Simulation summary

Calculations on a Ru atom (in O3Ru; bonded to 3 O, and to Ir of the surface) of the adsorbed product of the step RuO4 → RuO3* + O* on bare Ir(111) surface (adsorbate coverage of 0.98 per nm²) with r²SCAN ΔSCF on r²SCAN+rVV10 geometries (remark: not checked against measurements; the product may have lower forms; less sure for a transition metal in a compound) yield a core-level Ru 3d5/2 binding-energy shift (relative to Ru bonded to 4 O in gaseous RuO4, after adding the adsorbate-free surface's work function) of -8.11 eV, an initial-state part of the Ru 3d5/2 shift (relative to Ru bonded to 4 O in gaseous RuO4, after adding the adsorbate-free surface's work function) of -3.80 eV and a final-state (screening) part of the Ru 3d5/2 shift (relative to Ru bonded to 4 O in gaseous RuO4, after adding the adsorbate-free surface's work function) of -4.31 eV.
Calculations on the Si-C pair (Si$_{\mathrm{Zr}}$–C$_{\mathrm{O}}$) in monoclinic ZrO$_{2}$ (charge -2, at a 4-fold site of O, C1 symmetry, atom: the defect's C, with 1 Si, 3 Zr and 3 O as neighbours) with DFT (r2SCAN) (remark: the structure may be metastable in r2SCAN) yield an on-site force constant (stiffest axis, with all other atoms held) of 26.5 eV/Å², an on-site force constant (middle axis, with all other atoms held) of 16.3 eV/Å² and an on-site force constant (softest axis, with all other atoms held) of 13.6 eV/Å².
With r²SCAN-D4//rev-vdW-DF2, we obtain for the sublimation 1/4 Zn4(C4H10NO)4(Me)4(s) → ZnC5H13NO(g) (C4H10NO has SMILES CCN([O-])CC) (molecular solid crystallizing in P21/c, primitive cell containing 4 formula units) (remark: the same calculation in rev-vdW-DF2 missed its lab check on differences between like compounds) a static sublimation energy (no vibrations) of 150.3 kJ/mol and a sublimation enthalpy at 298 K (estimated as the static energy minus 2RT) of 145.3 kJ/mol.
With r²SCAN with HSE06 band edges, we obtain for a Sc-on-Ga substitution (Sc$_{\mathrm{Ga}}$) in luzonite Ga$_{3}$AlAs$_{4}$ (ordered alloy, under the most favorable growth conditions for the defect, Δμ_Sc = -3.19 eV and Δμ_Ga = -0.9 eV relative to the elemental phases) (remark: not checked against measurements) a formation energy with Fermi level at valence band top (charge 0) of 1.58 eV, a formation energy with Fermi level at valence band top (charge -1) of 3.61 eV and a formation energy with Fermi level in mid gap of 1.58 eV.
Calculations on an ordered monolayer of the phosphonic acid C12H24F3O3P (R-PO(OH)2 → RPO3H* + H*, R = 12,12,12-trifluorododecyl, H* on a surface anion) on bare ZnO(10$\bar{1}$0) in the wurtzite structure (2-molecule cell, 3.98 molecules/nm²) with rev-vdW-DF2 (remark: protons moved, so the layer isn't quite the equation's product) yield a number of gauche bonds in the tails of 0 per cell, a mean number of bonds to the surface of 2 per molecule and a mean bond length from the molecule's O to the surface's Zn of 2.04 Å.
With ωB97X-D3(BJ), we obtain for gaseous ScCp2(SiH3)⁻ (doublet, anion of: bis(cyclopentadienyl)(silyl)scandium) a Hirshfeld spin population on the silyl ligand of 0.02.
With harmonic transition-state theory on rev-vdW-DF2, we obtain for the reaction ScCp3* → Sc(cyclo[CCHCHCHCH])Cp2* + H* on Al/Sc-terminated Al3Sc(111) precovered with 10.3 Sc per nm² (2.03 nm² cell) (remark: this method missed its lab check on clean surfaces' barriers; an adsorbed state may be short-lived; it may split as it lands; the barrier may be far too high, as the top wasn't joined to the reactant; no saddle, as the path falls straight to the products; may be too fast, as any rise to the separated fragments isn't counted; further bonds break past the saddle) a log10 of the forward rate constant in s⁻¹ (200 °C) of 10.2, a log10 of the forward rate constant in s⁻¹ (300 °C) of 10.9 and a log10 of the forward rate constant in s⁻¹ (400 °C) of 11.4.
With PBEsol on rescaled r²SCAN geometries, we obtain for a suspended (0001)-oriented film, 3.01 nm in thickness, of Ti (space group P6$_{3}$/mmc) (13-layer slab) (remark: functionals differ widely on its moments) a density of states at the Fermi level of 1.13 states/(eV atom).
Calculations on the etch step (*N)2SiF2 + HCl(g) → (*N)SiClF2 + *NH (HCl breaking the Si-N back bond; once the site has reacted with 1 HF; the site also has a dative bond to *NH2) on β-phase Si$_{3}$N$_{4}$ (0001) surface functionalized with fluorine at 6.0 atoms/nm² and NH at 6.0 groups/nm² (1.50 nm² slab model) with r²SCAN+rVV10 (remark: not checked against measurements; other bonds change too) yield a reaction energy (from the separated reactants to the product) of -1.03 eV and a reaction energy (from the separated reactants to the product, at the best site found) of -1.12 eV.
With HSE06 (partly with r²SCAN force constants) + T-matrix and Boltzmann transport, we obtain for a B-on-In substitution (B$_{\mathrm{In}}$) in bixbyite In$_{2}$O$_{3}$ (space group Ia$\bar{3}$) (boron relaxed away from the ideal C2 indium position, +2 charged defects at 1×10²⁰ per cm³, scattering by free carriers omitted) (remark: the same calculation in r2SCAN missed its lab check on dopants that give free carriers; the defect's scattering is probably a little low) a mean phonon-defect scattering rate from the force-constant change alone (0.5 THz) of 0.13 ns⁻¹, a mean phonon-defect scattering rate from the force-constant change alone (1 THz) of 2.4 ns⁻¹, a mean phonon-defect scattering rate from the force-constant change alone (1.5 THz) of 16 ns⁻¹, a mean phonon-defect scattering rate from the force-constant change alone (2 THz) of 66 ns⁻¹, a mean phonon-defect scattering rate from the force-constant change alone (3 THz) of 140 ns⁻¹ and a mean phonon-defect scattering rate from the force-constant change alone (4 THz) of 130 ns⁻¹.
Calculations on 5-layer GaS with stacking sequence AbbA-BccB-AbbA-BccB-AbbA (stacking written from the bottom layer up, anion sites capitalized) with rev-vdW-DF2 (remark: not checked against measurements; this method probably binds layers somewhat too strongly) yield an interlayer binding energy (per interface) of 15.91 meV/Å².
Calculations on the Sn-S pair (Sn$_{\mathrm{Si}}$–S$_{\mathrm{O}}$) in quartz (SiO$_{2}$) (space group P3$_{2}$21) (charge +1, spin 1/2, about C1 symmetry, nucleus: S with 1 Si at 2.17 Å and 1 Sn at 2.45 Å, part of the defect and with the most spin) with DD-PBE0 on HSE06 geometries (remark: the isotropic part lacks core polarization) yield an isotropic ³³S hyperfine coupling a of 27.4 MHz and an axial ³³S hyperfine coupling b (A∥ = a + 2b) of 86.1 MHz.